With PET-MAD-S 1.6 (machine-learned potential), we obtain for B₂AsBi (space group R3m) (on the lattice of B2AsSb) a bulk modulus B of 142 GPa.
With r²SCAN, we obtain for Sn₂MnSe₃S₃ (space group Cm) (+1.5% biaxial strain in the (001) plane) a net magnetization of 0.3 μB per atom.
Calculations on a sheet of CdBr2 (-1% uniaxial strain in its plane, at right angles to a shortest lattice vector) with LDA yield a lowest zone-centre optic mode frequency (negative when imaginary) of 79.95 1/cm.
With vdW-DF3-opt2, we obtain for ordered Al₀.₇₅Ga₀.₂₅O (space group C2) (-1% biaxial strain in the (001) plane) a calculated energy band gap of 2.3 eV.
Calculations on Ca₂OsBiO₆ (space group R3̄) with r²SCAN yield an elastic stiffness coefficient c44 of 54.26 GPa, a maximum local spin moment of 2.134 μ_B, a ν (Hill average) of 0.316, a speed of sound (longitudinal, polycrystalline) of 5.525 km/s, a transverse sound velocity vt of the polycrystalline aggregate of 2.863 km/s and a θD from elastic constants of 397.4 K.
Calculations on RbLiHfF₆ (space group P312) with PET-MAD-S 1.6 (machine-learned potential) yield an elastic stiffness coefficient c44 of 14.68 GPa, a ν (Hill average) of 0.298, a speed of sound (longitudinal, polycrystalline) of 3.344 km/s, a transverse sound velocity vt of the polycrystalline aggregate of 1.794 km/s and a θD from elastic constants of 232.1 K.
With BEEF-vdW, we obtain for Cs₂NaSbBr₆ (space group Fm3̄m) a V/N of 39 Å³/atom.
Calculations on PuRh₂Si₂ (space group I4/mmm) (+3% biaxial strain in the (100) plane, other dimensions held) with TASK (remark: not the ground state) yield a near-Fermi-level density of states (DOS, window half-width ≈ 0.2 eV) of 0.585 states/eV per atom, a near-EF spin polarization of 44.56 % and a maximum local spin moment of 5.353 μ_B.
With PBEsol, we obtain for Ta3V4 (space group I4/mmm) a heat of formation of 0.0 eV per atom.
Calculations on GeSnO₂Cl₂ (space group P4mm) with r²SCAN+rVV10 yield a near-Fermi-level density of states (DOS, window half-width ≈ 0.2 eV) of 0.408 states/eV per atom.
With PBEsol, we obtain for Hf₂Pt₃Ni₃ (space group Pmmm) a heat of formation of -0.8 eV per atom.
With RPA@r²SCAN, we obtain for H₈P₂ClF (space group F4̄3m) a heat of formation of -0.3 eV per atom.